{"compound": "Cr2Fe2C", "space_group": "P4/mmm", "system": "+1% uniaxial strain along [001]", "method": "PBE", "remark": "doubtful", "elastic strain energy [meV atom⁻¹]": 1.590, "uniaxial stress (tension positive) [GPa]": 5.397}
{"compound": "C", "space_group": "Fd-3m", "system": "(001) biaxial strain, ε = +1%", "method": "PBEsol+D3(BJ)", "elastic strain energy [meV atom⁻¹]": 3.682, "average in-plane normal stress (+ tensile, − compressive) [GPa]": 11.45}
{"compound": "WO₃", "space_group": "Cmcm", "system": "shear strain of +1.5% between the [001] and [100] directions", "method": "r2SCAN", "elastic strain energy [meV atom⁻¹]": 0.674, "stress in shear [GPa]": 1.041}
{"compound": "TiSiC₂", "space_group": "P3m1", "system": "uniaxially strained by +1% along [0001], zero transverse strain", "method": "PBEsol", "elastic strain energy [meV atom⁻¹]": 0.657, "uniaxial stress (tension positive) [GPa]": 1.957}
{"compound": "Ge₃Si₃N₈", "space_group": "R3", "system": "(0001) biaxial strain, ε = +1.5%", "method": "LDA", "elastic strain energy [meV atom⁻¹]": 7.369, "average in-plane normal stress (+ tensile, − compressive) [GPa]": 7.731}
{"compound": "wurtzite BeTe", "system": "(0001) biaxial strain, ε = -2.4%", "method": "SevenNet-l3i5 (machine-learned potential)", "elastic strain energy [meV atom⁻¹]": 9.999, "average in-plane normal stress (+ tensile, − compressive) [GPa]": -3.069}
{"compound": "Hf₂ZrTaO₈", "space_group": "Pmm2", "system": "(001) biaxial strain, ε = +0.5%", "method": "PBE", "elastic strain energy [meV atom⁻¹]": 0.867, "average in-plane normal stress (+ tensile, − compressive) [GPa]": 2.784}
{"compound": "AlSb", "space_group": "F-43m", "system": "+0.8% biaxial strain in the (001) plane", "method": "PBE", "remark": "doubtful: it includes the strain energy of another functional's geometry", "elastic strain energy [meV atom⁻¹]": -1.459}
{"compound": "CoNiO2", "space_group": "R-3m", "system": "+1.5% uniaxial strain along [0001], other dimensions held", "method": "rigid-ion Morse (force field)", "elastic strain energy [meV atom⁻¹]": 2.099, "uniaxial stress (tension positive) [GPa]": 4.753}
{"compound": "In3Ga3NAs5", "space_group": "Pm", "system": "-0.8% uniaxial strain along [001]", "method": "PET-OMat-S (machine-learned potential)", "elastic strain energy [meV atom⁻¹]": 0.502, "uniaxial stress (tension positive) [GPa]": -0.851}
{"compound": "MgZn₃O₄", "space_group": "Cm", "system": "shear strain of +3.6% between the [010] and [100] directions", "method": "PBEsol", "elastic strain energy [meV atom⁻¹]": 1.893, "stress in shear [GPa]": 1.426}
{"compound": "high quartz (SiO₂)", "system": "shear strain of +4.5% between the [11-20] and [1-100] directions", "method": "PET-OMAD-S (machine-learned potential)", "elastic strain energy [meV atom⁻¹]": 4.542, "stress in shear [GPa]": 2.323}
{"compound": "Ti₃C₂Ge", "space_group": "P6₃/mmc", "system": "(0001) biaxial strain, ε∥ = +1.6%, ε⊥ = 0", "method": "PBEsol", "elastic strain energy [meV atom⁻¹]": 7.351, "average in-plane normal stress (+ tensile, − compressive) [GPa]": 7.150}
{"compound": "Mg₂ZnO₃", "space_group": "C2/m", "system": "(001) biaxial strain, ε∥ = +1.5%, ε⊥ = 0", "method": "MACE-MPA-0 (machine-learned potential)", "elastic strain energy [meV atom⁻¹]": 5.100, "average in-plane normal stress (+ tensile, − compressive) [GPa]": 5.364}
{"compound": "Ti2CN", "space_group": "R-3m", "system": "-3% biaxial strain in the (0001) plane", "method": "CHGNet 0.3.0 (machine-learned potential)", "elastic strain energy [meV atom⁻¹]": 20.84, "average in-plane normal stress (+ tensile, − compressive) [GPa]": -11.88}
{"compound": "Ti2SiGeO8", "space_group": "Immm", "system": "+1.5% biaxial strain in the (001) plane", "method": "r2SCAN", "remark": "doubtful", "elastic strain energy [meV atom⁻¹]": 9.517}
{"compound": "InGa₂AlSe₆", "space_group": "R3", "system": "-1% [0001] uniaxial strain", "method": "LDA", "elastic strain energy [meV atom⁻¹]": 0.702, "uniaxial stress (tension positive) [GPa]": -0.985}
{"compound": "t-ZrO₂", "system": "(001) biaxial strain, ε = +3.6%", "method": "PBEsol", "elastic strain energy [meV atom⁻¹]": 47.18, "average in-plane normal stress (+ tensile, − compressive) [GPa]": 18.19}
{"compound": "HfPtS₂Se₂", "space_group": "P2/m", "system": "shear strain of +3.38% between the [001] and [010] directions", "method": "r²SCAN+rVV10", "elastic strain energy [meV atom⁻¹]": 2.919, "stress in shear [GPa]": 1.245}
{"compound": "ScAlO₃ perovskite", "system": "(010) biaxial strain, ε = +1.5%", "method": "rigid-ion Morse (force field)", "elastic strain energy [meV atom⁻¹]": 5.368, "average in-plane normal stress (+ tensile, − compressive) [GPa]": 5.837}
{"compound": "Sb₂S₃", "space_group": "R-3m", "system": "(0001) biaxial strain, ε = -0.75%", "method": "PBE+D3(BJ)", "elastic strain energy [meV atom⁻¹]": 0.928, "average in-plane normal stress (+ tensile, − compressive) [GPa]": -0.834}
{"compound": "4H-Ge", "space_group": "P63/mmc", "system": "+3% biaxial strain in the (0001) plane", "method": "LDA", "elastic strain energy [meV atom⁻¹]": 19.69, "average in-plane normal stress (+ tensile, − compressive) [GPa]": 4.578}
{"compound": "WMoN2", "space_group": "Pmm2", "system": "-3% biaxial strain in the (100) plane", "method": "PBEsol", "elastic strain energy [meV atom⁻¹]": 46.45, "average in-plane normal stress (+ tensile, − compressive) [GPa]": -25.67}
{"compound": "InAlPSb", "space_group": "Pmm2", "system": "+2.25% [100] uniaxial strain", "method": "PBEsol", "elastic strain energy [meV atom⁻¹]": 3.394, "uniaxial stress (tension positive) [GPa]": 1.778}